r2SCAN gives one additional Ar atom incorporated in an amorphous Ru50Ta50 matrix (in one cell, at the highest saddle of the easiest endless path, with nearby atoms Ru 2.33, Ru 2.45, Ta 2.45, Ta 2.54, Ta 2.71, Ta 3.03 Å away) (remark: a learned potential made the glass; no mode is imaginary here, as the unstable one also moves the host) a lowest of the three Ar vibrational frequencies with host atoms fixed of 144 cm⁻¹, a partial-Hessian vibrational frequency (only the Ar atom displaced, middle of three modes) of 227 cm⁻¹ and an argon vibrational wavenumber in the fixed host (highest of three modes) of 313 cm⁻¹.